Simulation summary

When Be$_2$Zn$_2$Se$_3$S (space group C2) is calculated with HSE06 with spin-orbit coupling where it matters, averaged at 300 K, over all directions, the average hole effective mass (HSE06) is 0.57 m₀.
When a (0001) slab of Ga$_2$PtCs (space group P-3m1) is calculated with r2SCAN+rVV10, the work function φ is 2.49 eV.
We ran r2SCAN on Zr3Ge5 (space group Cmcm) and found that its atomic volume is 18.4 Å³/atom.
We ran r2SCAN on a (010) slab of Zn$_3$Be$_{12}$Cu$_8$Zr$_2$Sc$_4$ (space group C2/m) and found that its surface energy γ is 2.02 J m-2.
We ran r2SCAN+rVV10 on Pd7PtIn2Al2 (space group Pm) and found that its shear modulus of elasticity is 46 GPa and its E-modulus is 128 GPa.
We ran r2SCAN on pyrochlore Lu2V2O7 (space group Fd-3m) and found that its computed energy band gap is 0.00 eV.
We ran r2SCAN+rVV10 on alpha′-P4Se3 (space group Pnma) and found that its formation enthalpy is -0.05 eV/atom.
We ran rev-vdW-DF2 on Ga$_6$AuBr$_6$Cl$_5$ (space group P1) and found that its computed minimum direct energy gap is 1.71 eV.
When Sn$_2$Zn$_2$As$_3$N (space group C2) is calculated with HSE06, the computed energy band gap is 0.28 eV.
We ran HSE06 on Nb3Cl7 (space group Cmce) and found that its computed minimum direct energy gap is 1.41 eV.
We ran r2SCAN+rVV10 on SnIn$_2$CdP$_4$ (space group I-42m) and found that its hydrogenic donor binding energy is 6.4 meV, its effective Bohr radius of a hydrogenic donor is 87.4 Å and its effective static dielectric constant seen by a point charge is 12.9.
When Ba2Sr2O(O2)3 (space group P4/mmm) is calculated with HSE06, the computed energy band gap is 3.40 eV.